Relaxed structures from a DFT study of these cases:
- tricarbonyl(cycloheptatriene)molybdenum adsorbed on a full inhibitor layer of ethanol (bound by EtOH → C2H5O* + ½ H2; 6.7 per nm²) on bare TiN(100)
- the reaction Mo(cht)(CO)3 → Mo(cht)(CO)2* + CO* (and then CO leaves to the gas; Mo(cht)(CO)3 = tricarbonyl(cycloheptatriene)molybdenum) at a full inhibitor layer of ethanol (bound by EtOH → C2H5O* + ½ H2; 6.7 per nm²) on bare TiN(100)
- the reaction Mo(cht)(CO)3 → C10H7MoO3* + H* (by C-H scission, on the surface's metal atoms; Mo(cht)(CO)3 = tricarbonyl(cycloheptatriene)molybdenum) at a full inhibitor layer of ethanol (bound by EtOH → C2H5O* + ½ H2; 6.7 per nm²) on bare TiN(100)
- the reaction [C2H5O]* + Mo(cht)(CO)3 → [C2H5O]Mo(cht)(CO)2* + CO (Mo(cht)(CO)3 = tricarbonyl(cycloheptatriene)molybdenum) at a full inhibitor layer of ethanol (bound by EtOH → C2H5O* + ½ H2; 6.7 per nm²) on bare TiN(100)
- tricarbonyl(cycloheptatriene)molybdenum adsorbed on a full inhibitor layer of ethanol (bound by EtOH → C2H5O* + ½ H2; 6.7 per nm²), less one molecule per cell, on bare TiN(100)
- the reaction Mo(cht)(CO)3 → Mo(cht)(CO)2* + CO* (and then CO leaves to the gas; Mo(cht)(CO)3 = tricarbonyl(cycloheptatriene)molybdenum) at a full inhibitor layer of ethanol (bound by EtOH → C2H5O* + ½ H2; 6.7 per nm²), less one molecule per cell, on bare TiN(100)
- the reaction Mo(cht)(CO)3 → C10H7MoO3* + H* (by C-H scission, on the surface's metal atoms; Mo(cht)(CO)3 = tricarbonyl(cycloheptatriene)molybdenum) at a full inhibitor layer of ethanol (bound by EtOH → C2H5O* + ½ H2; 6.7 per nm²), less one molecule per cell, on bare TiN(100)
- the reaction [C2H5O]* + Mo(cht)(CO)3 → [C2H5O]Mo(cht)(CO)2* + CO (Mo(cht)(CO)3 = tricarbonyl(cycloheptatriene)molybdenum) at a full inhibitor layer of ethanol (bound by EtOH → C2H5O* + ½ H2; 6.7 per nm²), less one molecule per cell, on bare TiN(100)

They can include metastable forms and reference structures, such as a clean host or a free molecule. Learned potentials proposed many of the starting structures, and made any amorphous part.

A slab (C34H68MoN80O15Ti80), relaxed in r2SCAN+rVV10 with the first 80 atoms held:
278
Lattice="13.3585 0 0 0 13.3585 0 0 0 30" pbc="T T F"
N 0 0 6
N 6.679 0 6
Ti 4.676 0.668 6
Ti 11.355 0.668 6
N 2.672 1.336 6
N 9.351 1.336 6
Ti 0.668 2.004 6
Ti 7.347 2.004 6
N 5.343 2.672 6
N 12.023 2.672 6
Ti 3.34 3.34 6
Ti 10.019 3.34 6
N 1.336 4.008 6
N 8.015 4.008 6
Ti 6.011 4.676 6
Ti 12.691 4.676 6
N 4.008 5.343 6
N 10.687 5.343 6
Ti 2.004 6.011 6
Ti 8.683 6.011 6
N 0 6.679 6
N 6.679 6.679 6
Ti 4.676 7.347 6
Ti 11.355 7.347 6
N 2.672 8.015 6
N 9.351 8.015 6
Ti 0.668 8.683 6
Ti 7.347 8.683 6
N 5.343 9.351 6
N 12.023 9.351 6
Ti 3.34 10.019 6
Ti 10.019 10.019 6
N 1.336 10.687 6
N 8.015 10.687 6
Ti 6.011 11.355 6
Ti 12.691 11.355 6
N 4.008 12.023 6
N 10.687 12.023 6
Ti 2.004 12.691 6
Ti 8.683 12.691 6
Ti 0 0 8.112
Ti 6.679 0 8.112
N 4.676 0.668 8.112
N 11.355 0.668 8.112
Ti 2.672 1.336 8.112
Ti 9.351 1.336 8.112
N 0.668 2.004 8.112
N 7.347 2.004 8.112
Ti 5.343 2.672 8.112
Ti 12.023 2.672 8.112
N 3.34 3.34 8.112
N 10.019 3.34 8.112
Ti 1.336 4.008 8.112
Ti 8.015 4.008 8.112
N 6.011 4.676 8.112
N 12.691 4.676 8.112
Ti 4.008 5.343 8.112
Ti 10.687 5.343 8.112
N 2.004 6.011 8.112
N 8.683 6.011 8.112
Ti 0 6.679 8.112
Ti 6.679 6.679 8.112
N 4.676 7.347 8.112
N 11.355 7.347 8.112
Ti 2.672 8.015 8.112
Ti 9.351 8.015 8.112
N 0.668 8.683 8.112
N 7.347 8.683 8.112
Ti 5.343 9.351 8.112
Ti 12.023 9.351 8.112
N 3.34 10.019 8.112
N 10.019 10.019 8.112
Ti 1.336 10.687 8.112
Ti 8.015 10.687 8.112
N 6.011 11.355 8.112
N 12.691 11.355 8.112
Ti 4.008 12.023 8.112
Ti 10.687 12.023 8.112
N 2.004 12.691 8.112
N 8.683 12.691 8.112
Ti 4.663 0.637 10.229
Ti 11.366 0.671 10.232
N 9.351 1.333 10.241
Ti 0.673 1.989 10.232
Ti 7.345 2.003 10.226
N 5.345 2.671 10.245
Ti 3.341 3.326 10.226
Ti 10.024 3.368 10.218
N 1.332 4.016 10.236
Ti 12.653 4.648 10.212
Ti 6.018 4.71 10.222
Ti 2.043 6.039 10.212
Ti 8.677 5.974 10.219
N 0.003 6.669 10.232
Ti 4.667 7.319 10.218
Ti 11.349 7.355 10.219
N 9.348 8.013 10.241
Ti 0.663 8.687 10.217
Ti 7.348 8.684 10.219
N 5.345 9.353 10.239
Ti 3.342 10.018 10.224
Ti 10.032 10.045 10.221
N 1.332 10.7 10.238
Ti 12.656 11.338 10.236
Ti 6.02 11.392 10.218
Ti 2.034 12.725 10.235
Ti 8.678 12.651 10.221
N 0.005 13.345 10.215
N 6.682 0.007 10.262
N 2.677 1.341 10.264
N 12.023 2.665 10.263
N 8.012 4.001 10.263
N 4.01 5.335 10.264
N 10.683 5.349 10.262
N 6.682 6.685 10.26
N 2.673 8.024 10.256
N 12.019 9.347 10.252
N 8.015 10.68 10.262
N 4.009 12.018 10.266
N 10.685 12.029 10.271
Ti 0.003 0.025 12.235
Ti 9.358 1.341 12.207
Ti 5.344 2.667 12.213
Ti 1.336 3.991 12.211
Ti 13.356 6.697 12.199
Ti 9.354 8.018 12.209
Ti 5.339 9.353 12.205
Ti 1.334 10.668 12.207
N 4.674 0.678 12.332
N 11.351 0.676 12.297
N 0.683 2.011 12.306
N 7.348 2.002 12.304
N 3.339 3.333 12.308
N 10.021 3.326 12.307
N 6.015 4.667 12.309
N 12.703 4.681 12.303
N 1.985 6.01 12.318
N 8.681 6.022 12.307
N 4.671 7.365 12.296
N 11.356 7.351 12.302
N 0.662 8.685 12.301
N 7.346 8.682 12.282
N 3.337 10.014 12.316
N 10.024 10.006 12.316
N 6.01 11.346 12.284
N 12.695 11.336 12.326
N 2.004 12.692 12.324
N 8.683 12.696 12.297
Ti 10.703 5.34 12.549
Ti 3.992 5.351 12.542
Ti 6.693 6.685 12.55
Ti 10.687 12.014 12.545
Ti 12.025 2.677 12.562
Ti 8.006 4.006 12.568
Ti 2.671 8.023 12.557
Ti 12.019 9.34 12.599
Ti 8.001 10.665 12.585
Ti 4.004 12.026 12.577
Ti 6.702 13.349 12.555
Ti 2.675 1.359 12.654
O 7.934 10.614 14.348
O 6.712 0.086 14.374
O 12.084 2.671 14.367
O 8.027 3.92 14.373
O 4.013 5.25 14.352
O 10.711 5.48 14.367
O 6.649 6.865 14.36
O 2.564 7.999 14.367
O 12.084 9.282 14.41
O 3.954 11.872 14.386
O 10.629 12.243 14.398
O 13.32 13.227 14.396
O 2.652 1.469 14.469
H 9.032 0.088 14.838
H 10.625 0.901 14.78
H 0.087 4.928 14.89
H 6.047 8.765 14.856
H 1.22 3.538 14.972
H 10.485 7.426 14.956
H 3.494 9.982 15.038
H 6.173 1.933 15.076
C 10.101 13.342 15.09
H 4.957 0.646 15.229
H 4.39 3.418 15.163
H 5.74 4.58 15.205
H 9.061 6.372 15.188
H 0.779 7.411 15.173
H 4.883 7.466 15.183
C 5.949 7.722 15.219
C 6.026 0.864 15.316
H 8.506 2.174 15.311
C 4.655 4.474 15.328
H 2.12 6.249 15.295
C 10.158 6.418 15.258
H 0.461 9.925 15.282
C 8.634 3.259 15.443
H 9.711 3.471 15.419
C 1.861 7.311 15.363
C 3.408 11.025 15.364
C 0.379 4.047 15.463
C 12.739 9.874 15.498
H 2.327 11.234 15.459
C 13.138 13.011 15.496
C 12.542 3.123 15.597
H 12.372 10.904 15.603
C 7.957 10.666 15.737
C 2.293 1.063 15.758
H 2.451 13.343 15.845
H 1.225 1.255 15.903
H 9.198 8.928 15.931
H 10.078 10.451 15.876
H 7.928 11.718 16.037
H 11.731 3.663 16.103
H 7.044 10.198 16.125
H 12.79 2.248 16.219
C 9.185 9.965 16.268
H 0.723 4.383 16.446
C 6.491 7.628 16.633
H 5.147 10.991 16.622
C 10.191 13.236 16.616
C 6.521 0.585 16.724
C 4.23 4.902 16.72
C 10.618 6.155 16.679
H 11.708 6.176 16.737
C 2.207 7.856 16.736
H 7.53 7.953 16.679
H 12.847 8.095 16.716
C 4.083 11.217 16.706
H 7.593 0.768 16.802
H 4.082 1.73 16.807
H 6.971 3.403 16.815
C 8.019 3.697 16.759
H 3.148 4.822 16.839
H 1.9 8.897 16.837
C 12.499 9.124 16.791
C 2.999 1.789 16.884
H 2.71 2.836 16.912
H 8.076 4.781 16.861
H 4.506 5.936 16.906
H 3.284 7.798 16.899
H 11.256 13.065 16.89
H 9.824 0.812 17.042
H 10.274 5.181 17.03
H 6.449 6.596 16.983
H 11.441 9.111 17.043
H 9.601 12.412 17.007
H 6.325 12.908 17
H 3.975 12.244 17.062
H 5.903 8.25 17.314
H 6.02 1.229 17.45
H 10.227 6.918 17.357
H 9.206 9.979 17.36
H 3.638 10.554 17.449
H 4.706 4.276 17.479
H 1.709 7.276 17.517
H 8.545 3.24 17.603
H 13.035 9.611 17.607
H 2.697 1.323 17.827
H 10.918 2.673 18.04
H 13.263 2.684 18.254
O 1.103 11.858 18.261
C 0.083 12.362 18.49
C 11.329 2.23 18.945
Mo 11.78 13.246 19.047
C 12.7 2.235 19.063
C 11.128 11.444 19.299
H 9.318 1.779 19.532
O 10.713 10.369 19.465
C 10.356 1.606 19.795
H 1.155 1.923 20.126
C 0.084 1.887 20.327
C 13.076 0.485 20.766
C 10.576 0.701 20.85
H 13.238 2.624 21.117
H 0.537 13.217 21.098
C 11.809 0.134 21.277
H 9.681 0.272 21.288
H 11.732 12.64 21.942

A slab (C34H68MoN80O15Ti80), relaxed in r2SCAN+rVV10 with the first 80 atoms held:
278
Lattice="13.3585 0 0 0 13.3585 0 0 0 30" pbc="T T F"
N 0 0 6
N 6.679 0 6
Ti 4.676 0.668 6
Ti 11.355 0.668 6
N 2.672 1.336 6
N 9.351 1.336 6
Ti 0.668 2.004 6
Ti 7.347 2.004 6
N 5.343 2.672 6
N 12.023 2.672 6
Ti 3.34 3.34 6
Ti 10.019 3.34 6
N 1.336 4.008 6
N 8.015 4.008 6
Ti 6.011 4.676 6
Ti 12.691 4.676 6
N 4.008 5.343 6
N 10.687 5.343 6
Ti 2.004 6.011 6
Ti 8.683 6.011 6
N 0 6.679 6
N 6.679 6.679 6
Ti 4.676 7.347 6
Ti 11.355 7.347 6
N 2.672 8.015 6
N 9.351 8.015 6
Ti 0.668 8.683 6
Ti 7.347 8.683 6
N 5.343 9.351 6
N 12.023 9.351 6
Ti 3.34 10.019 6
Ti 10.019 10.019 6
N 1.336 10.687 6
N 8.015 10.687 6
Ti 6.011 11.355 6
Ti 12.691 11.355 6
N 4.008 12.023 6
N 10.687 12.023 6
Ti 2.004 12.691 6
Ti 8.683 12.691 6
Ti 0 0 8.112
Ti 6.679 0 8.112
N 4.676 0.668 8.112
N 11.355 0.668 8.112
Ti 2.672 1.336 8.112
Ti 9.351 1.336 8.112
N 0.668 2.004 8.112
N 7.347 2.004 8.112
Ti 5.343 2.672 8.112
Ti 12.023 2.672 8.112
N 3.34 3.34 8.112
N 10.019 3.34 8.112
Ti 1.336 4.008 8.112
Ti 8.015 4.008 8.112
N 6.011 4.676 8.112
N 12.691 4.676 8.112
Ti 4.008 5.343 8.112
Ti 10.687 5.343 8.112
N 2.004 6.011 8.112
N 8.683 6.011 8.112
Ti 0 6.679 8.112
Ti 6.679 6.679 8.112
N 4.676 7.347 8.112
N 11.355 7.347 8.112
Ti 2.672 8.015 8.112
Ti 9.351 8.015 8.112
N 0.668 8.683 8.112
N 7.347 8.683 8.112
Ti 5.343 9.351 8.112
Ti 12.023 9.351 8.112
N 3.34 10.019 8.112
N 10.019 10.019 8.112
Ti 1.336 10.687 8.112
Ti 8.015 10.687 8.112
N 6.011 11.355 8.112
N 12.691 11.355 8.112
Ti 4.008 12.023 8.112
Ti 10.687 12.023 8.112
N 2.004 12.691 8.112
N 8.683 12.691 8.112
Ti 4.665 0.642 10.219
Ti 11.354 0.68 10.223
N 9.35 1.331 10.241
Ti 0.677 2.001 10.222
Ti 7.351 2 10.229
N 5.347 2.671 10.241
Ti 3.343 3.334 10.222
Ti 10.026 3.364 10.222
N 1.332 4.02 10.233
Ti 12.647 4.643 10.211
Ti 6.017 4.71 10.219
Ti 2.039 6.043 10.214
Ti 8.675 5.973 10.221
N 0.003 6.673 10.236
Ti 4.669 7.32 10.219
Ti 11.353 7.359 10.224
N 9.35 8.012 10.244
Ti 0.669 8.706 10.239
Ti 7.352 8.685 10.223
N 5.342 9.352 10.243
Ti 3.318 10.014 10.236
Ti 10.03 10.045 10.225
N 1.333 10.698 10.214
Ti 12.678 11.314 10.242
Ti 6.023 11.387 10.222
Ti 8.672 12.65 10.226
Ti 2.031 12.696 10.234
N 0.002 13.347 10.234
N 6.682 0.005 10.261
N 2.676 1.341 10.252
N 12.022 2.665 10.259
N 8.012 3.999 10.264
N 4.01 5.339 10.263
N 10.682 5.35 10.263
N 6.682 6.685 10.259
N 2.671 8.022 10.259
N 12.02 9.344 10.261
N 8.015 10.678 10.266
N 4.012 12.014 10.263
N 10.688 12.028 10.265
Ti 13.353 0.034 12.205
Ti 9.362 1.337 12.212
Ti 5.342 2.667 12.208
Ti 1.335 3.994 12.204
Ti 13.357 6.699 12.204
Ti 9.352 8.019 12.212
Ti 5.338 9.351 12.209
N 4.675 0.684 12.319
N 11.369 0.683 12.295
N 0.675 2.008 12.31
N 7.348 1.996 12.304
N 3.338 3.339 12.297
N 10.022 3.321 12.31
N 6.013 4.663 12.301
N 12.699 4.679 12.305
N 1.986 6.012 12.324
N 8.676 6.017 12.303
N 11.355 7.349 12.308
N 4.674 7.361 12.305
N 0.657 8.67 12.323
N 7.347 8.682 12.3
N 3.348 10.004 12.3
N 10.026 10.003 12.324
Ti 1.333 10.667 12.282
N 6.013 11.344 12.293
N 12.676 11.353 12.315
N 2.008 12.729 12.286
N 8.683 12.694 12.304
Ti 3.99 5.347 12.537
Ti 10.691 5.333 12.543
Ti 4.003 12.039 12.522
Ti 10.713 12.004 12.512
Ti 2.675 1.349 12.605
Ti 12.033 2.678 12.599
Ti 7.999 3.999 12.565
Ti 6.69 6.676 12.56
Ti 2.677 8.022 12.578
Ti 8.007 10.671 12.616
Ti 6.701 13.352 12.568
Ti 12.017 9.327 12.653
C 1.266 11.395 14.346
O 3.993 11.855 14.347
O 6.683 0.073 14.383
O 2.625 1.384 14.403
O 12.111 2.714 14.405
O 7.993 3.884 14.371
O 3.997 5.192 14.354
O 10.635 5.453 14.361
O 6.657 6.779 14.368
O 2.605 8.016 14.393
O 12.063 9.258 14.449
O 7.958 10.634 14.389
O 10.744 12.24 14.362
H 10.193 0.859 14.476
H 4.234 9.846 14.673
H 4.346 3.258 14.922
H 0.944 4.196 14.915
H 12.91 5.305 14.952
H 10.428 7.367 15.034
H 6.2 8.645 15.047
H 5.648 10.888 15.004
H 6.119 1.883 15.148
H 8.95 6.362 15.08
C 4.56 10.811 15.098
C 10.165 13.279 15.072
H 4.901 0.594 15.226
H 8.386 2.06 15.202
C 4.585 4.286 15.247
H 5.674 4.415 15.21
H 2.158 6.215 15.225
H 0.819 7.381 15.155
H 4.929 7.421 15.24
O 1.09 12.068 15.246
C 5.968 0.809 15.342
C 10.036 6.361 15.252
C 1.898 7.27 15.35
C 6.011 7.593 15.309
H 9.11 13.065 15.281
C 8.546 3.13 15.408
H 9.63 3.303 15.422
H 0.934 1.155 15.515
C 0.042 4.483 15.469
H 0.395 9.603 15.526
C 1.945 1.569 15.611
C 12.445 3.317 15.617
C 12.666 9.607 15.669
H 1.842 2.644 15.795
C 8.017 10.626 15.783
H 9.233 8.874 15.872
H 10.139 10.388 15.883
H 12.369 10.633 15.92
H 11.96 0.503 16.104
H 11.527 3.677 16.097
H 8.01 11.661 16.139
H 7.112 10.148 16.181
H 12.879 2.553 16.273
C 9.244 9.894 16.258
C 10.926 0.26 16.351
H 0.369 4.83 16.455
H 12.643 7.649 16.559
C 4.141 10.842 16.554
H 2.872 13.239 16.569
C 6.435 0.469 16.745
C 7.916 3.498 16.74
H 2.987 4.327 16.707
C 4.065 4.493 16.658
C 10.335 6.006 16.699
C 6.518 7.318 16.711
H 3.059 10.766 16.655
C 2.665 0.928 16.778
H 10.444 1.119 16.816
H 6.875 3.182 16.783
H 7.58 7.551 16.798
C 2.227 7.726 16.757
C 12.323 8.663 16.798
H 7.499 0.687 16.871
H 7.948 4.577 16.886
H 9.947 5.02 16.946
H 11.407 6.012 16.895
H 3.302 7.649 16.931
H 1.927 8.76 16.928
H 3.606 1.441 16.982
H 4.266 5.509 16.998
H 6.375 6.268 16.969
H 11.258 8.652 17.01
H 4.465 11.761 17.043
H 10.884 12.71 17.007
H 6.277 12.77 16.953
H 4.588 9.997 17.083
H 4.549 3.798 17.35
H 9.27 9.856 17.348
H 9.868 6.731 17.37
H 5.975 7.928 17.439
H 5.88 1.049 17.487
H 1.716 7.095 17.489
H 8.451 3.018 17.565
H 2.039 0.983 17.672
H 12.845 8.982 17.702
O 0.929 11.283 18.147
H 11.224 2.647 18.174
H 0.189 2.417 18.318
C 13.355 11.944 18.337
Mo 11.816 13.021 18.917
C 11.6 2.075 19.018
C 12.965 1.939 19.097
C 11.003 11.289 19.149
O 10.529 10.247 19.363
H 9.558 1.756 19.587
C 10.577 1.464 19.815
H 1.407 1.321 20.038
C 0.349 1.397 20.289
C 13.195 0.02 20.648
C 10.726 0.465 20.795
H 0.592 12.65 20.923
H 0.273 2.088 21.142
H 9.802 0.081 21.213
C 11.909 13.125 21.162
H 11.759 12.235 21.764

A slab (C24H60N80O12Ti80), relaxed in r2SCAN+rVV10 with the first 80 atoms held:
256
Lattice="13.3585 0 0 0 13.3585 0 0 0 25" pbc="T T F"
N 0 0 6
N 6.679 0 6
Ti 4.676 0.668 6
Ti 11.355 0.668 6
N 2.672 1.336 6
N 9.351 1.336 6
Ti 0.668 2.004 6
Ti 7.347 2.004 6
N 5.343 2.672 6
N 12.023 2.672 6
Ti 3.34 3.34 6
Ti 10.019 3.34 6
N 1.336 4.008 6
N 8.015 4.008 6
Ti 6.011 4.676 6
Ti 12.691 4.676 6
N 4.008 5.343 6
N 10.687 5.343 6
Ti 2.004 6.011 6
Ti 8.683 6.011 6
N 0 6.679 6
N 6.679 6.679 6
Ti 4.676 7.347 6
Ti 11.355 7.347 6
N 2.672 8.015 6
N 9.351 8.015 6
Ti 0.668 8.683 6
Ti 7.347 8.683 6
N 5.343 9.351 6
N 12.023 9.351 6
Ti 3.34 10.019 6
Ti 10.019 10.019 6
N 1.336 10.687 6
N 8.015 10.687 6
Ti 6.011 11.355 6
Ti 12.691 11.355 6
N 4.008 12.023 6
N 10.687 12.023 6
Ti 2.004 12.691 6
Ti 8.683 12.691 6
Ti 0 0 8.112
Ti 6.679 0 8.112
N 4.676 0.668 8.112
N 11.355 0.668 8.112
Ti 2.672 1.336 8.112
Ti 9.351 1.336 8.112
N 0.668 2.004 8.112
N 7.347 2.004 8.112
Ti 5.343 2.672 8.112
Ti 12.023 2.672 8.112
N 3.34 3.34 8.112
N 10.019 3.34 8.112
Ti 1.336 4.008 8.112
Ti 8.015 4.008 8.112
N 6.011 4.676 8.112
N 12.691 4.676 8.112
Ti 4.008 5.343 8.112
Ti 10.687 5.343 8.112
N 2.004 6.011 8.112
N 8.683 6.011 8.112
Ti 0 6.679 8.112
Ti 6.679 6.679 8.112
N 4.676 7.347 8.112
N 11.355 7.347 8.112
Ti 2.672 8.015 8.112
Ti 9.351 8.015 8.112
N 0.668 8.683 8.112
N 7.347 8.683 8.112
Ti 5.343 9.351 8.112
Ti 12.023 9.351 8.112
N 3.34 10.019 8.112
N 10.019 10.019 8.112
Ti 1.336 10.687 8.112
Ti 8.015 10.687 8.112
N 6.011 11.355 8.112
N 12.691 11.355 8.112
Ti 4.008 12.023 8.112
Ti 10.687 12.023 8.112
N 2.004 12.691 8.112
N 8.683 12.691 8.112
Ti 4.667 0.643 10.224
Ti 11.351 0.681 10.221
N 9.347 1.333 10.243
Ti 0.67 2.004 10.22
Ti 7.346 2.002 10.232
N 5.346 2.673 10.244
Ti 3.343 3.327 10.222
Ti 10.026 3.366 10.221
N 1.333 4.019 10.234
Ti 12.652 4.646 10.212
Ti 6.019 4.711 10.223
Ti 2.042 6.039 10.214
Ti 8.675 5.977 10.222
N 0.003 6.668 10.234
Ti 4.672 7.321 10.221
Ti 11.351 7.36 10.222
N 9.349 8.013 10.245
Ti 0.668 8.683 10.215
Ti 7.348 8.684 10.23
N 5.347 9.352 10.242
Ti 3.342 10.005 10.217
Ti 10.024 10.045 10.222
N 1.333 10.699 10.234
Ti 12.65 11.326 10.211
Ti 6.022 11.391 10.227
Ti 2.041 12.718 10.212
Ti 8.675 12.65 10.226
N 0.002 13.347 10.234
N 6.682 0.006 10.265
N 2.675 1.34 10.258
N 12.021 2.666 10.258
N 8.012 4.001 10.262
N 4.011 5.337 10.265
N 10.683 5.351 10.264
N 6.682 6.686 10.262
N 2.675 8.019 10.253
N 12.019 9.345 10.257
N 8.014 10.68 10.268
N 4.011 12.016 10.266
N 10.683 12.029 10.265
Ti -0.001 0.015 12.2
Ti 9.355 1.341 12.212
Ti 5.339 2.67 12.217
Ti 1.334 3.991 12.207
Ti 0 6.698 12.202
Ti 9.356 8.018 12.218
Ti 5.34 9.351 12.215
Ti 1.336 10.668 12.204
N 4.665 0.682 12.327
N 11.363 0.677 12.295
N 0.669 2.002 12.302
N 7.346 1.999 12.309
N 3.332 3.332 12.295
N 10.024 3.325 12.308
N 6.017 4.667 12.301
N 12.704 4.676 12.306
N 1.99 6.012 12.323
N 8.68 6.022 12.303
N 4.672 7.362 12.314
N 11.364 7.359 12.311
N 0.669 8.683 12.295
N 7.347 8.684 12.305
N 3.327 10.004 12.289
N 10.028 10.005 12.321
N 6.016 11.344 12.292
N 12.704 11.357 12.309
N 1.986 12.687 12.323
N 8.682 12.699 12.308
Ti 10.704 5.332 12.527
Ti 3.988 5.354 12.528
Ti 3.983 12.029 12.52
Ti 10.701 12.016 12.541
Ti 2.669 1.343 12.59
Ti 12.03 2.671 12.595
Ti 8.003 4.009 12.565
Ti 6.691 6.682 12.581
Ti 2.672 8.026 12.57
Ti 12.028 9.349 12.572
Ti 8.01 10.671 12.616
Ti 6.691 13.352 12.578
O 10.703 5.498 14.349
O 4.019 11.768 14.335
O 6.649 0.084 14.389
O 2.532 1.352 14.403
O 12.07 2.682 14.396
O 8.035 3.896 14.369
O 4.017 5.144 14.352
O 6.665 6.782 14.381
O 2.558 7.995 14.392
O 12.218 9.432 14.392
O 7.993 10.636 14.394
O 10.703 12.229 14.36
H 4.517 9.783 14.503
H 4.519 3.166 14.567
H 10.558 0.892 14.677
H 10.307 7.478 14.705
H 0.575 0.997 14.909
H 0.795 9.899 14.898
H 1.036 3.797 15.04
H 13.155 5.079 14.964
H 1.925 6.16 15.014
C 4.679 10.75 15.028
H 5.751 10.966 15.02
H 12.975 11.242 14.963
C 4.643 4.135 15.094
H 0.718 7.468 15.129
H 9.138 13.287 15.143
C 10.238 13.302 15.135
H 6.178 1.879 15.242
H 8.387 2.056 15.181
H 9.751 3.189 15.199
H 5.718 4.349 15.157
C 10.155 6.488 15.175
C 13.117 10.174 15.178
H 4.89 0.657 15.259
C 8.668 3.109 15.339
H 9.073 6.319 15.263
C 1.785 7.215 15.27
H 4.967 7.494 15.258
H 6.383 8.568 15.318
C 5.97 0.808 15.383
C 1.57 1.066 15.382
C 6.055 7.521 15.404
C 0.157 4.226 15.537
H 1.929 12.302 15.476
C 12.407 3.201 15.648
H 10.124 9.737 15.664
C 8.182 10.65 15.775
H 8.788 8.606 15.948
H 1.525 1.913 16.078
H 11.521 3.673 16.087
H 8.509 11.648 16.079
C 1.881 13.158 16.147
C 9.179 9.594 16.19
H 12.698 2.371 16.305
H 7.216 10.469 16.269
H 2.962 3.736 16.38
H 11.901 6.682 16.42
H 3.086 10.374 16.425
C 4.158 10.577 16.44
C 4.022 3.98 16.467
H 0.472 4.574 16.524
C 10.831 6.502 16.533
C 10.793 13.241 16.545
H 11.886 13.265 16.519
H 2.849 13.243 16.643
C 8.272 3.544 16.737
C 2.187 7.441 16.713
C 12.909 9.918 16.657
C 6.419 0.383 16.767
C 6.424 6.975 16.77
H 3.241 7.192 16.848
H 7.487 0.57 16.907
H 7.201 3.406 16.901
H 8.505 4.599 16.885
H 6.132 5.928 16.855
H 7.499 7.042 16.944
H 12.98 8.853 16.882
H 4.657 9.732 16.921
H 6.237 12.677 16.918
H 1.112 12.987 16.905
H 4.515 3.174 17.017
H 4.116 4.902 17.044
H 10.692 5.547 17.046
H 2.035 8.478 17.012
H 11.927 10.272 16.969
H 4.335 11.472 17.037
H 10.484 12.323 17.049
H 10.442 0.737 17.129
H 10.417 7.293 17.161
H 0.31 10.447 17.239
H 9.354 9.639 17.269
H 1.594 6.802 17.373
H 5.871 0.939 17.531
H 8.812 2.958 17.486
H 5.915 7.542 17.554
